{"compound": "ordered LaAlTe0.5Se1.5", "space_group": "Pm, monoclinic", "method": "PET-OMAD-S (machine-learned potential)", "modulus of rigidity (Hill average) [GPa]": 30.86, "Young's modulus (Voigt–Reuss–Hill average) [GPa]": 77.76, "isotropic Poisson ratio (VRH)": 0.260, "polycrystalline longitudinal sound velocity [km/s]": 4.047, "polycrystalline transverse sound velocity [km/s]": 2.305, "Debye temperature ΘD from the average sound velocity [K]": 261.3}
{"compound": "Nb5TaS6", "space_group": "P-31m, trigonal", "method": "DFT-PBEsol", "electronic density of states near the Fermi level (within about 0.4 eV) [states/eV per atom]": 0.595}
{"compound": "CuNiRuTa", "space_group": "P-1, triclinic", "method": "HSE12s", "electronic density of states near the Fermi level (within about 0.4 eV) [states/eV per atom]": 0.225}
{"compound": "Sn2LiCl5", "space_group": "P1, triclinic", "method": "DFT-PBEsol", "atomic volume [Å^3/atom]": 27}
{"compound": "ordered CuIn0.5Al0.5S2", "space_group": "I-4, tetragonal", "method": "HISS", "atomic volume [Å^3/atom]": 20}
{"compound": "Sc2S", "space_group": "P-3m1, trigonal", "method": "AM05", "formation energy per atom [eV per atom]": -1.2}
{"compound": "Sn3Ge2C", "space_group": "I-4m2, tetragonal", "system": "+2% strain along [001], no Poisson relaxation", "method": "DFT (LDA)", "electronic density of states near the Fermi level (within about 0.2 eV) [states/eV per atom]": 0.175, "total energy per atom referenced to zero strain [meV atom⁻¹]": 3.022, "applied uniaxial stress (σ > 0 for tension) [GPa]": 2.063}
{"compound": "ordered Mg0.75Zn0.25O", "space_group": "Pm, monoclinic", "method": "DFT-r2SCAN", "atomic volume [Å^3/atom]": 12}